loss of H⁻ from SnH(NH<sub>2</sub>) on gas-phase electron attachment to leave neutral Sn(NH<sub>2</sub>)
functional: CCSD(T)//ωB97X-D3(BJ)
remark: not checked against measurements
thermochemical threshold E<sub>th</sub>(0 K): 1.98 eV

gas-phase dissociative ionization e⁻ + iPr → C3H6 + H⁺ + 2 e⁻, parent molecule: isopropyl radical
functional: PBE0-D3(BJ)//ωB97X-D3(BJ)
remark: not checked against measurements
thermochemical threshold E<sub>th</sub>(0 K): 15.30 eV

the gas-phase dissociative ionization e⁻ + SiCl2(OtBu) → SiCl(OtBu) + Cl⁺ + 2 e⁻
functional: ωB97M-V//ωB97X-D3(BJ)
remark: not checked against measurements
thermochemical threshold E<sub>th</sub>(0 K): 15.60 eV

EI fragmentation Zn(NH<sub>2</sub>)<sub>2</sub> + e⁻ → [NH<sub>2</sub>]⁺ + Zn(NH<sub>2</sub>) + 2e⁻ (gas phase)
functional: B2GP-PLYP-D3(BJ)//ωB97X-D3(BJ)
remark: not checked against measurements
thermochemical threshold E<sub>th</sub>(0 K): 14.68 eV

the gas-phase ion-pair formation e⁻ + MoOCl(NH2) → MoOCl⁺ + NH2⁻ + e⁻
functional: PBE0-D3(BJ)//ωB97X-D3(BJ)
remark: not checked against measurements; a ground state's spin is unsure
thermochemical threshold E<sub>th</sub>(0 K): 11.43 eV

gas-phase dissociative ionization e⁻ + SiCl(OMe) → SiCl⁺ + OCH3 + 2 e⁻
functional: PBE0-D3(BJ)//ωB97X-D3(BJ)
remark: not checked against measurements
thermochemical threshold E<sub>th</sub>(0 K): 12.00 eV

gas-phase dissociative electron attachment e⁻ + ZnMe(nBu) → ZnMe + nBu⁻
functional: CCSD(T)//ωB97X-D3(BJ)
remark: not checked against measurements
thermochemical threshold E<sub>th</sub>(0 K): 3.08 eV

gas-phase dissociative ionization e⁻ + AlMe(AsH3) → AlMe⁺ + AsH3 + 2 e⁻
functional: CCSD(T)//ωB97X-D3(BJ)
remark: not checked against measurements
thermochemical threshold E<sub>th</sub>(0 K): 7.90 eV

the gas-phase dissociative ionization e⁻ + MeSH → CH3 + SH⁺ + 2 e⁻, parent molecule: methanethiol
functional: PBE0-D3(BJ)//ωB97X-D3(BJ)
remark: not checked against measurements
thermochemical threshold E<sub>th</sub>(0 K): 13.47 eV

reaction TiFCl<sub>2</sub>(g) + e⁻ → TiFCl⁺(g) + Cl(g) + 2e⁻
functional: ωB97M-V//ωB97X-D3(BJ)
remark: not checked against measurements
thermochemical threshold E<sub>th</sub>(0 K): 12.58 eV

electron attachment to an isolated GeCl<sub>3</sub>(NCO) molecule with dissociation into neutral GeCl<sub>3</sub> and the NCO⁻ anion
functional: r²SCAN-D4//ωB97X-D3(BJ)
remark: not checked against measurements
thermochemical threshold E<sub>th</sub>(0 K): 0.33 eV

loss of I⁻ from TeI<sub>3</sub> on gas-phase electron attachment to leave neutral TeI<sub>2</sub>
functional: r²SCAN-D4//ωB97X-D3(BJ)
remark: not checked against measurements
thermochemical threshold E<sub>th</sub>(0 K): -2.09 eV